Computed values

Calculations on CoFe3Ni4 (space group P4/mmm) (shear strain of +3% between the [100] and [001] directions) with GGA-PBEsol yield a net magnetic moment μ of 1.47 μB per atom. Calculations on CsPo (space group P63/mmc) with r²SCAN (remark: doubtful) yield an E − E(Pbam) of 34.31 meV per atom. Calculations on C8H18N2Te4 (space group C2/m) ((100) in-plane biaxial strain of +0.75%) with rVV10 (remark: doubtful: the cell isn't fully relaxed) yield an average volume per atom of 13.5 Å^3/atom. Calculations on CsGeTaS5 (space group P-1) ((001) in-plane biaxial strain of +1.2%) with r²SCAN (remark: doubtful) yield a mh* (harmonic average over directions) of 2.852 mₑ. Calculations on Na2MgTiS4 (space group I-42m) with HSE yield a calculated E_gap of 2.90 eV. Calculations on Ta3Au (space group Cmmm) (pressurized to 8 GPa) with MGGAC yield an average DOS within approximately ±0.2 eV of the Fermi level of 0.734 states/eV per atom and a mean Fermi velocity ⟨vF⟩ of 4.268 10⁵ m/s. Calculations on CaTcF6 (space group P312) with r²SCAN yield an average volume per atom of 14.7 Å^3/atom. With GGA-PBEsol, we obtain for ordered ScAgCuIn0.5Ga0.5 (space group P-4m2) an average DOS within approximately ±0.2 eV of the Fermi level of 0.371 states/eV per atom, a stiffness matrix element C11 of 174.9 GPa, a stiffness matrix element C12 of 50.72 GPa, a stiffness matrix element C13 of 99.68 GPa, a stiffness matrix element C33 of 125.0 GPa and a stiffness matrix element C44 of 59.40 GPa. Calculations on ordered Hf0.5Ti0.5WSi2 (space group Pmmm) with MACE-MPA-0 (machine-learned potential) yield an average volume per atom of 15.0 Å^3/atom. Calculations on CsOsBr6 (space group R-3m) with GGA-PBEsol yield a largest local magnetic moment (spin contribution) of 1.741 Bohr magnetons. Calculations on Pb2FeBiO6 (space group Fm-3m) with GGA-PBEsol (remark: doubtful) yield an average volume per atom of 13.5 Å^3/atom. With GW (G₀W₀@r²SCAN), we obtain for BiSbSi2O7 (space group C2) a strong-absorption onset (α = 10 μm⁻¹) of 5.286 eV, a R(589 nm) of 10.34 %, a RI at 589 nm of 1.948, an absorption index k at 589 nm of 0.000, a RI at 193 nm of 2.562 and an absorption index k at 193 nm of 0.725. Calculations on SrSn2Te3 (space group Immm) with r²SCAN (remark: without LO-TO splitting) yield a highest-frequency Γ mode without LO–TO splitting of 155 1/cm. Calculations on C8H18N2Se4 (space group C2/m) (on the lattice of C8H18N2S4) with rVV10 (remark: doubtful) yield a mh* (harmonic average over directions) of 1.939 mₑ. With r²SCAN, we obtain for TaTiNb4Ge4 (space group P4/m) ((110) in-plane biaxial strain of +2.25%) an average volume per atom of 17.0 Å^3/atom. Calculations on Rh7Ag (space group Fm-3m) ((001) in-plane biaxial strain of -1.2%) with GGA-PBEsol yield an average volume per atom of 13.7 Å^3/atom.